Relaxed structures from a DFT study of Co on W's site beside an adatom of H in free-standing monolayer 2H-WSe2

They can include metastable forms and reference structures, such as a clean host or a free molecule. Learned potentials proposed many of the starting structures, and made any amorphous part.

A slab (CoHSe72W35, charge -2, net moment 2 μB), relaxed in r2SCAN+rVV10:
109
Lattice="19.7951 0 0 -9.8975 17.143 0 0 0 19" pbc="T T F"
Se 8.094 16.082 7.329
Se 6.539 13.251 7.411
Se 4.817 16.142 7.377
Se 9.886 1.901 7.532
Se 13.2 1.901 7.501
Se 16.575 1.93 7.512
Se -1.616 4.818 7.53
Se 8.243 4.751 7.547
Se 11.553 4.755 7.526
Se 14.868 4.764 7.519
Se -3.292 7.63 7.536
Se 3.294 7.616 7.546
Se 6.591 7.6 7.534
Se 9.902 7.605 7.522
Se 13.207 7.611 7.523
Se 4.922 10.442 7.5
Se 8.241 10.449 7.502
Se -4.945 10.48 7.529
Se -1.658 10.48 7.533
Se 1.626 10.465 7.522
Se 11.565 10.461 7.523
Se -6.575 13.347 7.534
Se -0.029 13.327 7.521
Se 3.25 13.298 7.485
Se 9.957 13.292 7.465
Se -1.674 16.19 7.546
Se 1.603 16.182 7.506
Se 3.286 1.904 7.641
Se 6.581 1.903 7.579
Se 1.661 4.778 7.584
Se 4.941 4.751 7.577
Se 0.005 7.628 7.556
Se -3.313 13.342 7.556
Se -4.974 16.203 7.58
Se 0.016 1.871 7.747
Se -8.376 16.238 7.778
W 8.218 14.15 9.029
W 6.445 17.053 9.006
W 6.562 11.412 9.148
W 4.924 14.274 9.099
W 3.283 17.112 9.146
W 11.556 2.843 9.18
W 14.864 2.843 9.156
W 8.258 2.852 9.216
W -1.625 2.995 9.242
W -3.286 5.728 9.2
W 0.006 5.749 9.243
W 3.306 5.748 9.239
W 6.602 5.714 9.216
W 9.905 5.708 9.194
W 13.212 5.705 9.185
W -4.949 8.575 9.192
W -1.65 8.589 9.206
W 1.652 8.589 9.21
W 4.946 8.575 9.196
W 8.249 8.559 9.181
W 11.553 8.557 9.185
W -6.582 11.434 9.195
W -3.301 11.424 9.204
W -0.009 11.432 9.194
W 3.286 11.412 9.169
W 9.889 11.419 9.159
W 11.559 14.176 9.226
W -4.95 14.289 9.235
W -1.649 14.283 9.207
W 1.63 14.275 9.168
W -3.294 17.132 9.236
W -0.009 17.138 9.196
W 4.958 2.866 9.263
W 1.678 2.96 9.317
W -6.548 17.121 9.307
Co 0.639 0.439 9.469
Se 8.539 16.342 10.181
Se 16.528 1.807 10.758
Se 13.222 1.877 10.82
Se 11.564 4.748 10.846
Se 14.857 4.73 10.841
Se 4.944 10.49 10.843
Se 8.23 10.478 10.82
Se 11.536 10.472 10.836
Se 3.308 13.334 10.806
Se 9.835 13.319 10.815
Se 6.592 13.353 10.771
Se 4.957 16.148 10.796
Se 1.657 16.177 10.836
Se 6.625 1.903 10.899
Se 9.921 1.897 10.862
Se -1.663 4.845 10.928
Se 4.965 4.787 10.903
Se 8.265 4.764 10.871
Se 1.674 4.861 10.946
Se -3.308 7.633 10.862
Se 6.606 7.631 10.861
Se 9.902 7.618 10.85
Se 13.2 7.608 10.851
Se 0 7.663 10.885
Se 3.31 7.66 10.884
Se -4.953 10.469 10.863
Se -1.651 10.487 10.87
Se 1.649 10.497 10.86
Se -6.584 13.299 10.904
Se -3.29 13.322 10.876
Se 0.008 13.332 10.859
Se -4.902 16.17 10.937
Se -1.631 16.181 10.88
Se 3.334 1.923 10.953
Se 0.014 2.071 10.997
Se -8.185 16.119 10.962
H 8.345 16.248 11.671

A slab (CoHSe72W35, charge -2), relaxed in HSE06:
109
Lattice="19.7233 0 0 -9.8616 17.0809 0 0 0 19" pbc="T T F"
Se 16.433 1.9 7.643
Se -1.648 4.805 7.635
Se 4.877 16.106 7.635
Se 6.573 1.883 7.737
Se 9.85 1.894 7.694
Se 13.136 1.893 7.666
Se 0.028 1.979 7.664
Se 4.932 4.735 7.722
Se 8.214 4.741 7.705
Se 11.5 4.748 7.686
Se 1.662 4.77 7.674
Se 14.791 4.759 7.666
Se -3.293 7.619 7.68
Se 0.002 7.611 7.686
Se 3.291 7.597 7.695
Se 6.575 7.591 7.704
Se 9.863 7.597 7.704
Se 13.147 7.603 7.694
Se 1.635 10.443 7.689
Se 4.928 10.432 7.695
Se 8.227 10.442 7.721
Se 11.518 10.447 7.736
Se -4.938 10.462 7.715
Se -1.655 10.457 7.697
Se -0.022 13.286 7.697
Se 3.271 13.273 7.685
Se 6.561 13.257 7.672
Se -1.668 16.126 7.715
Se 1.617 16.123 7.68
Se 8.163 16.068 7.664
Se 3.322 1.85 7.761
Se -6.607 13.332 7.787
Se -3.325 13.307 7.753
Se 9.921 13.278 7.76
Se -4.988 16.137 7.788
Se -8.512 16.301 8.219
Co 19.142 0.336 9.156
W 11.507 2.843 9.339
W 14.792 2.847 9.308
W -1.647 2.928 9.284
W -3.283 5.713 9.327
W -0.007 5.706 9.333
W 13.153 5.694 9.339
W -1.646 8.554 9.347
W 1.631 14.23 9.346
W 4.917 14.234 9.332
W 6.503 17.043 9.284
W 3.272 17.068 9.326
W 4.944 2.849 9.402
W 8.229 2.847 9.37
W 1.745 2.916 9.36
W 3.275 5.713 9.364
W 6.579 5.698 9.367
W 9.864 5.692 9.356
W -4.929 8.545 9.357
W 4.927 8.543 9.361
W 8.216 8.534 9.367
W 11.511 8.531 9.37
W 1.646 8.551 9.351
W -6.554 11.387 9.405
W -3.286 11.383 9.381
W -0.004 11.39 9.357
W 3.279 11.38 9.35
W 6.551 11.388 9.363
W 9.866 11.374 9.401
W 8.21 14.111 9.359
W -4.945 14.242 9.449
W -1.639 14.235 9.381
W -3.277 17.063 9.406
W -0.003 17.077 9.356
W 3.36 0.043 9.53
W 11.504 14.148 9.529
Se 0.008 1.861 10.851
Se 16.452 1.889 10.937
Se 8.254 16.145 10.852
Se 6.604 1.905 11.049
Se 9.882 1.897 11.015
Se 13.165 1.894 10.981
Se 8.226 4.748 11.024
Se 11.517 4.738 11.003
Se 14.804 4.733 10.981
Se -1.648 4.755 10.994
Se 1.626 4.78 11.029
Se 4.933 4.773 11.032
Se -3.282 7.588 11.005
Se -0.004 7.595 11
Se 3.28 7.605 11.022
Se 6.57 7.594 11.025
Se 9.863 7.582 11.024
Se 13.16 7.575 11.015
Se -4.912 10.414 11.043
Se -1.634 10.432 11.025
Se 1.64 10.441 11.015
Se 4.916 10.438 11.022
Se 8.195 10.422 11.031
Se 11.514 10.409 11.048
Se 0.011 13.28 11.025
Se 3.282 13.287 10.999
Se 6.536 13.283 11.028
Se -1.613 16.128 11.043
Se 1.649 16.129 11.004
Se 4.921 16.131 10.993
Se 3.309 1.972 11.099
Se -6.531 13.213 11.137
Se 9.809 13.229 11.099
Se -3.264 13.272 11.055
Se -4.847 16.13 11.137
H -9.248 16.706 11.057
Se -7.979 15.994 11.365

A slab (CoHSe72W35, charge -2, net moment 2 μB), relaxed in HSE06:
109
Lattice="19.7233 0 0 -9.8616 17.0809 0 0 0 19" pbc="T T F"
Se 3.309 1.909 7.199
Se 6.591 1.893 7.23
Se 0.009 2.031 7.182
Se 8.23 4.742 7.244
Se -1.65 4.821 7.201
Se 1.662 4.828 7.192
Se 4.941 4.762 7.225
Se 0.001 7.632 7.235
Se 3.295 7.625 7.234
Se -1.645 10.452 7.246
Se -6.57 13.264 7.232
Se -3.284 13.28 7.247
Se -8.2 16.08 7.225
Se -4.905 16.115 7.205
Se -1.633 16.125 7.241
Se 16.473 1.822 7.331
Se 9.879 1.89 7.251
Se 13.172 1.876 7.281
Se 11.52 4.731 7.261
Se 14.805 4.722 7.263
Se -3.293 7.608 7.251
Se 6.58 7.597 7.25
Se 9.866 7.587 7.258
Se 13.154 7.582 7.258
Se -4.934 10.437 7.252
Se 4.928 10.448 7.262
Se 8.206 10.434 7.283
Se 11.5 10.432 7.274
Se 1.643 10.458 7.251
Se 0.005 13.287 7.254
Se 3.295 13.285 7.292
Se 6.575 13.294 7.312
Se 9.815 13.261 7.298
Se 1.648 16.123 7.271
Se 4.922 16.095 7.284
Se 8.381 16.212 7.668
Co 0.537 0.392 8.74
W 1.686 2.95 8.84
W 8.228 2.841 8.899
W 11.514 2.833 8.923
W 14.807 2.838 8.938
W 4.938 2.854 8.871
W -1.619 2.977 8.882
W -3.277 5.713 8.91
W 0.005 5.733 8.883
W 3.292 5.728 8.884
W 6.578 5.692 8.898
W 9.868 5.686 8.912
W 13.164 5.685 8.919
W -4.931 8.545 8.916
W 4.929 8.543 8.912
W 8.218 8.524 8.923
W 11.512 8.523 8.921
W -1.643 8.56 8.906
W 1.647 8.559 8.903
W -6.559 11.389 8.92
W -3.288 11.385 8.91
W -0.006 11.393 8.915
W 3.278 11.375 8.932
W 6.545 11.37 8.948
W 9.856 11.364 8.947
W 11.504 14.13 8.908
W -4.932 14.236 8.895
W -1.642 14.233 8.908
W 1.63 14.226 8.933
W -6.524 17.073 8.85
W -3.284 17.069 8.89
W -0.007 17.076 8.915
W 8.196 14.109 9.038
W 4.914 14.223 8.98
W 6.453 16.993 9.024
W 3.277 17.057 8.95
Se 0.019 1.914 10.43
Se -8.311 16.166 10.41
Se 3.283 1.904 10.507
Se 6.565 1.897 10.543
Se 4.926 4.741 10.542
Se 1.656 4.78 10.547
Se 9.856 1.895 10.573
Se 13.155 1.897 10.594
Se 16.5 1.909 10.568
Se 8.216 4.735 10.562
Se 11.512 4.738 10.574
Se 14.811 4.747 10.581
Se -1.621 4.807 10.583
Se -3.282 7.606 10.571
Se 0.005 7.609 10.558
Se 3.285 7.597 10.564
Se 6.569 7.574 10.57
Se 9.866 7.576 10.579
Se 13.159 7.582 10.579
Se -4.925 10.44 10.579
Se -1.648 10.445 10.575
Se 1.628 10.435 10.581
Se 4.909 10.41 10.596
Se 8.207 10.405 10.597
Se 11.524 10.416 10.584
Se 9.906 13.226 10.634
Se -6.557 13.29 10.584
Se -3.295 13.291 10.562
Se -0.019 13.282 10.584
Se 3.253 13.259 10.606
Se -4.944 16.139 10.552
Se -1.66 16.131 10.567
Se 1.609 16.125 10.593
Se 6.522 13.207 10.662
Se 4.834 16.094 10.685
Se 8.173 16.065 10.714
H 7.307 15.559 11.818

A slab (CoHSe72W35, charge -2, net moment 4 μB), relaxed in HSE06:
109
Lattice="19.7233 0 0 -9.8616 17.0809 0 0 0 19" pbc="T T F"
Se -0.028 2.018 7.231
Se -8.13 16.046 7.231
Se 3.27 1.888 7.267
Se 6.579 1.891 7.274
Se 9.867 1.895 7.296
Se 13.151 1.895 7.321
Se 16.418 1.881 7.337
Se 8.22 4.745 7.292
Se 11.508 4.744 7.308
Se 14.791 4.745 7.32
Se -1.663 4.779 7.292
Se 1.641 4.801 7.253
Se 4.927 4.751 7.274
Se -3.29 7.601 7.306
Se -0.004 7.614 7.293
Se 3.289 7.613 7.287
Se 6.575 7.597 7.296
Se 9.862 7.594 7.308
Se 13.15 7.592 7.314
Se -4.924 10.43 7.306
Se -1.637 10.442 7.3
Se 4.935 10.45 7.306
Se 8.216 10.441 7.321
Se 11.505 10.436 7.32
Se 1.65 10.451 7.298
Se -6.554 13.25 7.292
Se -3.27 13.27 7.293
Se 0.014 13.284 7.298
Se 3.304 13.294 7.322
Se 6.586 13.301 7.332
Se 9.838 13.276 7.338
Se -4.884 16.101 7.253
Se -1.624 16.122 7.287
Se 1.656 16.129 7.306
Se 4.951 16.133 7.332
Se 8.296 16.175 7.496
Co 0.244 0.144 8.785
W 4.924 2.843 8.92
W 8.213 2.841 8.945
W 1.636 2.921 8.902
W 0.004 5.717 8.946
W 3.283 5.711 8.936
W 6.567 5.691 8.945
W -4.909 14.225 8.945
W -6.515 17.037 8.902
W -3.275 17.068 8.936
W 16.369 0.021 9.039
W 11.497 2.846 8.968
W 14.784 2.852 8.987
W 18.028 2.901 8.955
W -3.286 5.718 8.972
W 9.858 5.691 8.961
W 13.145 5.696 8.973
W -4.926 8.543 8.973
W 4.929 8.544 8.957
W 8.213 8.533 8.968
W 11.506 8.535 8.973
W -1.643 8.551 8.964
W 1.645 8.553 8.954
W -6.553 11.376 8.973
W -3.277 11.382 8.964
W 0.006 11.39 8.962
W 3.287 11.386 8.969
W 6.563 11.384 8.981
W 9.862 11.376 8.988
W -1.632 14.228 8.954
W 1.643 14.234 8.969
W 4.934 14.235 8.999
W 8.202 14.164 9.04
W 11.526 14.161 8.955
W 0.002 17.077 8.956
W 3.28 17.072 8.981
Se 0.004 1.898 10.529
Se 3.258 1.88 10.544
Se -8.217 16.134 10.528
Se 6.556 1.893 10.591
Se 9.846 1.895 10.616
Se 13.132 1.9 10.637
Se 4.917 4.73 10.591
Se 8.204 4.736 10.608
Se 11.496 4.743 10.627
Se -1.634 4.772 10.626
Se 1.647 4.76 10.603
Se 14.79 4.76 10.636
Se -3.281 7.604 10.635
Se 0.006 7.601 10.616
Se 3.285 7.591 10.61
Se 6.565 7.578 10.616
Se 9.857 7.583 10.627
Se 13.15 7.592 10.633
Se -4.916 10.437 10.635
Se -1.635 10.443 10.626
Se 1.643 10.438 10.625
Se 4.921 10.425 10.631
Se 8.212 10.422 10.638
Se 11.518 10.428 10.636
Se -6.546 13.279 10.626
Se -3.276 13.285 10.616
Se 0 13.284 10.625
Se 3.277 13.279 10.637
Se -4.917 16.127 10.603
Se -1.645 16.13 10.61
Se 1.628 16.13 10.63
Se 16.436 1.94 10.656
Se 6.547 13.243 10.676
Se 9.898 13.263 10.656
Se 4.882 16.129 10.675
Se 8.18 16.109 10.753
H 7.228 15.56 11.769

A slab (CoHSe72W35, charge -2), relaxed in HSE06:
109
Lattice="19.7233 0 0 -9.8616 17.0809 0 0 0 19" pbc="T T F"
Se 3.284 1.894 7.191
Se 6.582 1.888 7.218
Se 9.867 1.89 7.247
Se -0.035 1.983 7.195
Se 8.218 4.743 7.239
Se -1.663 4.777 7.216
Se 1.645 4.803 7.183
Se 4.928 4.754 7.218
Se -3.291 7.599 7.245
Se -0.002 7.613 7.236
Se 3.291 7.616 7.234
Se 6.572 7.597 7.247
Se -4.925 10.428 7.245
Se -1.633 10.442 7.242
Se -6.555 13.249 7.216
Se -3.268 13.27 7.236
Se -8.16 16.057 7.195
Se -4.878 16.101 7.183
Se -1.618 16.12 7.234
Se 13.143 1.883 7.282
Se 16.392 1.864 7.29
Se 11.504 4.738 7.255
Se 14.787 4.739 7.267
Se 9.857 7.591 7.255
Se 13.147 7.588 7.254
Se 8.204 10.438 7.282
Se 11.499 10.433 7.267
Se 1.656 10.456 7.25
Se 4.938 10.458 7.267
Se 0.023 13.285 7.25
Se 3.323 13.304 7.298
Se 6.608 13.325 7.323
Se 9.812 13.261 7.29
Se 1.666 16.125 7.267
Se 4.983 16.138 7.323
Se 8.504 16.295 7.723
Co 0.576 0.331 8.684
W 1.633 2.922 8.827
W -6.513 17.031 8.827
W 4.924 2.841 8.858
W 8.211 2.839 8.892
W 11.491 2.845 8.921
W 14.774 2.85 8.943
W 17.973 2.914 8.892
W -3.277 5.713 8.91
W 0.005 5.705 8.88
W 3.279 5.708 8.878
W 6.565 5.689 8.892
W 9.856 5.688 8.908
W 13.141 5.697 8.916
W -4.927 8.54 8.911
W -1.646 8.549 8.902
W 4.928 8.543 8.91
W 8.21 8.526 8.921
W 11.506 8.529 8.916
W 1.646 8.552 8.9
W -6.551 11.383 8.91
W -3.279 11.378 8.902
W 0.006 11.389 8.91
W 3.288 11.384 8.931
W 9.857 11.367 8.943
W 11.511 14.105 8.893
W -4.917 14.23 8.88
W -1.631 14.227 8.9
W 1.643 14.234 8.931
W -3.277 17.064 8.878
W 0.002 17.074 8.91
W 16.368 0.055 9.049
W 6.558 11.388 8.951
W 8.233 14.144 9.049
W 4.95 14.243 8.986
W 3.281 17.064 8.951
Se -0.021 1.824 10.377
Se -8.291 16.148 10.377
Se 3.256 1.878 10.479
Se 6.55 1.889 10.533
Se 1.64 4.744 10.541
Se 4.912 4.725 10.533
Se -4.932 16.126 10.541
Se 9.839 1.894 10.568
Se 13.12 1.903 10.595
Se 16.414 1.974 10.634
Se 8.202 4.733 10.555
Se 11.495 4.745 10.575
Se -1.628 4.772 10.571
Se 14.789 4.771 10.578
Se -3.281 7.601 10.572
Se 0.003 7.592 10.551
Se 3.28 7.584 10.557
Se 6.561 7.571 10.568
Se 9.859 7.579 10.575
Se 13.152 7.591 10.575
Se -4.918 10.436 10.572
Se -1.64 10.439 10.568
Se 1.637 10.432 10.577
Se 4.917 10.417 10.593
Se 8.21 10.408 10.595
Se 11.528 10.419 10.578
Se 9.918 13.225 10.634
Se -6.542 13.282 10.571
Se -3.284 13.284 10.551
Se -0.007 13.28 10.577
Se 3.274 13.276 10.602
Se -1.652 16.127 10.557
Se 1.62 16.128 10.593
Se 6.551 13.233 10.666
Se 4.876 16.134 10.666
Se 8.202 16.121 10.744
H 7.307 15.605 11.817

A slab (CoHSe72W35, charge +2), relaxed in HSE06:
109
Lattice="19.7233 0 0 -9.8616 17.0809 0 0 0 19" pbc="T T F"
Se 0.024 1.933 7.167
Se 3.326 1.92 7.155
Se 6.6 1.906 7.189
Se 9.877 1.902 7.212
Se 13.162 1.89 7.249
Se 11.512 4.742 7.22
Se 14.793 4.725 7.222
Se -1.647 4.752 7.194
Se 1.66 4.782 7.17
Se 4.951 4.763 7.189
Se 8.233 4.753 7.206
Se -3.291 7.587 7.209
Se 0.002 7.603 7.196
Se 3.298 7.606 7.202
Se 6.585 7.602 7.212
Se 9.863 7.599 7.22
Se 13.146 7.59 7.213
Se -4.937 10.437 7.209
Se -1.641 10.44 7.204
Se 1.651 10.446 7.215
Se 4.937 10.446 7.236
Se 11.489 10.448 7.222
Se 8.217 10.453 7.249
Se -6.569 13.278 7.193
Se -3.276 13.281 7.196
Se 0.01 13.287 7.215
Se -8.176 16.135 7.168
Se -4.891 16.128 7.17
Se -1.625 16.134 7.202
Se 1.654 16.133 7.236
Se 16.443 1.826 7.283
Se 3.3 13.292 7.263
Se 6.564 13.298 7.289
Se 9.804 13.328 7.283
Se 4.937 16.117 7.289
Se 8.338 16.201 7.618
Co 0.351 0.203 8.668
W 3.324 0.01 8.814
W 1.67 2.874 8.813
W 4.948 2.857 8.842
W 6.585 0.007 8.854
W 9.859 0.008 8.881
W 11.506 2.848 8.891
W 14.804 2.848 8.913
W -1.629 2.872 8.87
W 8.227 2.853 8.867
W 0.009 5.697 8.851
W 3.299 5.699 8.853
W 6.584 5.699 8.867
W 9.868 5.697 8.878
W 13.156 5.695 8.882
W 16.436 5.683 8.873
W -1.642 8.54 8.865
W 1.646 8.54 8.868
W 4.937 8.534 8.88
W 8.219 8.54 8.891
W 11.51 8.546 8.882
W 14.79 8.539 8.872
W -3.287 11.388 8.865
W -0.002 11.386 8.876
W 3.282 11.376 8.901
W 6.566 11.38 8.924
W 9.868 11.396 8.913
W 13.14 11.393 8.873
W -8.187 14.232 8.87
W -4.923 14.239 8.851
W -1.643 14.236 8.868
W 1.631 14.235 8.901
W 3.277 17.077 8.924
W 4.925 14.231 8.962
W 8.147 14.152 9.037
W 6.468 17.061 9.037
Se 0.019 1.82 10.395
Se -8.278 16.186 10.394
Se 3.296 1.903 10.489
Se 6.576 1.903 10.519
Se 9.852 1.905 10.546
Se 1.654 4.741 10.509
Se 4.936 4.743 10.519
Se 8.221 4.746 10.535
Se -1.622 4.763 10.531
Se 11.506 4.753 10.547
Se -3.283 7.591 10.531
Se 0.002 7.588 10.525
Se 3.285 7.58 10.531
Se 6.576 7.58 10.546
Se 9.869 7.588 10.546
Se 13.155 7.595 10.544
Se -4.929 10.442 10.531
Se -1.649 10.435 10.532
Se 1.628 10.423 10.546
Se -6.547 13.294 10.532
Se -3.289 13.288 10.525
Se -0.021 13.279 10.546
Se -4.929 16.143 10.509
Se -1.655 16.135 10.531
Se 13.137 1.915 10.57
Se 16.456 1.931 10.597
Se 14.797 4.762 10.555
Se 4.912 10.404 10.565
Se 8.228 10.419 10.57
Se 11.522 10.434 10.555
Se 3.245 13.261 10.58
Se 9.9 13.286 10.597
Se 1.604 16.132 10.565
Se 6.502 13.199 10.655
Se 4.82 16.112 10.655
Se 8.089 16.058 10.804
H 7.18 15.531 11.845

A slab (CoHSe72W35, charge +1, net moment 1 μB), relaxed in HSE06:
109
Lattice="19.7233 0 0 -9.8616 17.0809 0 0 0 19" pbc="T T F"
Se 3.305 1.912 7.192
Se 6.594 1.899 7.215
Se 9.877 1.896 7.238
Se 0.023 2.018 7.162
Se 8.231 4.746 7.232
Se 11.514 4.737 7.245
Se 14.796 4.729 7.25
Se -1.65 4.774 7.219
Se 1.663 4.826 7.177
Se 4.947 4.762 7.211
Se -3.292 7.596 7.236
Se -0.001 7.62 7.223
Se 3.299 7.62 7.226
Se 6.583 7.598 7.238
Se 9.864 7.588 7.246
Se 13.149 7.583 7.242
Se -4.935 10.433 7.238
Se -1.643 10.447 7.234
Se 1.65 10.455 7.242
Se -6.567 13.268 7.214
Se -3.281 13.282 7.232
Se 0.01 13.289 7.243
Se -8.191 16.119 7.222
Se -4.893 16.118 7.191
Se -1.629 16.132 7.232
Se 16.439 1.84 7.291
Se 13.161 1.886 7.269
Se 4.935 10.447 7.259
Se 8.211 10.434 7.271
Se 11.495 10.431 7.255
Se 3.303 13.294 7.284
Se 6.575 13.288 7.308
Se 9.815 13.276 7.301
Se 1.656 16.13 7.259
Se 4.952 16.119 7.31
Se 8.371 16.179 7.627
Co 0.371 0.332 8.719
W 1.656 2.944 8.829
W -6.528 17.059 8.84
W 6.575 0 8.881
W 9.861 0.003 8.906
W 8.224 2.845 8.891
W 11.508 2.844 8.914
W 14.802 2.845 8.931
W -1.65 2.89 8.885
W 4.943 2.857 8.862
W -3.285 5.699 8.901
W 0.015 5.716 8.875
W 3.299 5.712 8.875
W 6.58 5.693 8.89
W 9.868 5.688 8.903
W 13.155 5.689 8.908
W -1.646 8.549 8.894
W 4.936 8.538 8.905
W 8.219 8.528 8.916
W 11.511 8.529 8.91
W 14.792 8.538 8.902
W 1.646 8.551 8.894
W -6.573 11.387 8.904
W -3.289 11.386 8.896
W -0.002 11.391 8.904
W 3.284 11.381 8.925
W 6.563 11.368 8.947
W 9.86 11.364 8.94
W -4.933 14.241 8.882
W -1.642 14.236 8.897
W 1.636 14.235 8.925
W 11.522 14.16 8.899
W 3.279 17.075 8.942
W 8.174 14.124 9.049
W 4.93 14.226 8.978
W 6.508 17.071 9.033
Se 0.045 1.888 10.436
Se -8.309 16.17 10.403
Se 3.276 1.903 10.49
Se 6.567 1.901 10.541
Se 4.932 4.74 10.539
Se 1.657 4.777 10.543
Se -4.937 16.137 10.547
Se 9.854 1.9 10.568
Se 13.142 1.908 10.59
Se 16.458 1.937 10.607
Se 8.217 4.739 10.557
Se 11.507 4.744 10.571
Se -1.62 4.772 10.554
Se 14.799 4.756 10.576
Se -3.283 7.597 10.562
Se 0.002 7.601 10.55
Se 3.287 7.59 10.555
Se 6.572 7.574 10.568
Se 9.868 7.577 10.572
Se 13.156 7.585 10.571
Se -4.927 10.437 10.563
Se -1.649 10.441 10.562
Se 1.63 10.432 10.572
Se 4.912 10.406 10.59
Se 8.217 10.402 10.598
Se 11.526 10.416 10.579
Se 9.907 13.237 10.626
Se -6.548 13.285 10.572
Se -3.292 13.29 10.55
Se -0.017 13.283 10.573
Se 3.255 13.267 10.602
Se -1.655 16.136 10.557
Se 1.615 16.132 10.587
Se 6.513 13.199 10.67
Se 4.854 16.12 10.654
Se 8.141 16.06 10.778
H 7.235 15.563 11.838

A slab (CoHSe72W35, charge +1, net moment 1 μB), relaxed in HSE06:
109
Lattice="19.7233 0 0 -9.8616 17.0809 0 0 0 19" pbc="T T F"
Se 0 1.927 7.218
Se 3.306 1.903 7.189
Se 6.596 1.901 7.209
Se 9.869 1.9 7.237
Se 11.501 4.746 7.245
Se -1.658 4.757 7.211
Se 1.648 4.783 7.187
Se 4.939 4.759 7.213
Se 8.223 4.753 7.23
Se -3.297 7.588 7.236
Se -0.003 7.597 7.23
Se 3.292 7.603 7.23
Se 6.577 7.604 7.237
Se 9.856 7.6 7.245
Se 13.139 7.594 7.241
Se -4.933 10.43 7.235
Se -1.639 10.433 7.232
Se 1.649 10.443 7.242
Se 11.489 10.447 7.249
Se -6.555 13.262 7.217
Se -3.265 13.268 7.222
Se 0.015 13.28 7.242
Se -8.106 16.089 7.159
Se -4.853 16.106 7.175
Se -1.616 16.125 7.225
Se 13.138 1.891 7.271
Se 16.402 1.859 7.299
Se 14.778 4.736 7.254
Se 4.932 10.448 7.259
Se 8.21 10.453 7.269
Se 3.3 13.292 7.284
Se 6.57 13.306 7.31
Se 9.81 13.315 7.29
Se 1.65 16.128 7.258
Se 4.929 16.128 7.308
Se 8.329 16.235 7.623
Co 0.471 0.153 8.716
W 1.645 2.896 8.837
W -6.486 17.04 8.826
W 6.593 -0.002 8.873
W 9.859 0.003 8.904
W 4.943 2.85 8.859
W 8.218 2.85 8.888
W 11.492 2.852 8.915
W 14.769 2.854 8.938
W 18.021 2.896 8.896
W 0.002 5.686 8.879
W 3.285 5.692 8.878
W 6.573 5.698 8.889
W 9.857 5.699 8.902
W 13.139 5.702 8.909
W 16.434 5.693 8.902
W -1.649 8.537 8.894
W 1.644 8.538 8.895
W 4.93 8.536 8.905
W 8.214 8.542 8.913
W 11.502 8.546 8.907
W 14.787 8.539 8.901
W -6.572 11.385 8.899
W -3.284 11.379 8.893
W -0.001 11.381 8.903
W 3.281 11.378 8.925
W 6.562 11.38 8.942
W 9.861 11.394 8.931
W -8.187 14.204 8.883
W -4.908 14.234 8.873
W -1.636 14.229 8.892
W 1.634 14.232 8.925
W 3.261 17.078 8.946
W 16.316 0.013 9.048
W 4.92 14.235 8.978
W 8.172 14.178 9.033
Se -0.014 1.798 10.399
Se -8.206 16.174 10.433
Se 3.283 1.883 10.486
Se 6.568 1.899 10.537
Se 1.642 4.735 10.544
Se 4.927 4.734 10.538
Se -0.001 7.582 10.548
Se -3.282 13.28 10.549
Se -4.899 16.126 10.541
Se 9.842 1.903 10.567
Se 13.114 1.913 10.597
Se 16.416 1.958 10.624
Se 8.209 4.745 10.555
Se -1.632 4.765 10.569
Se 11.493 4.755 10.572
Se 14.781 4.771 10.577
Se -3.289 7.593 10.561
Se 3.281 7.576 10.555
Se 6.569 7.58 10.567
Se 9.86 7.591 10.57
Se 13.145 7.599 10.57
Se -4.927 10.437 10.561
Se -1.647 10.43 10.56
Se 1.63 10.422 10.572
Se 4.913 10.41 10.587
Se 8.22 10.424 10.59
Se 11.516 10.436 10.575
Se -6.542 13.29 10.552
Se -0.016 13.274 10.571
Se 3.252 13.264 10.602
Se 9.903 13.284 10.607
Se -1.648 16.13 10.554
Se 1.603 16.129 10.59
Se 6.522 13.221 10.655
Se 4.823 16.12 10.67
Se 8.112 16.096 10.778
H 7.23 15.563 11.841
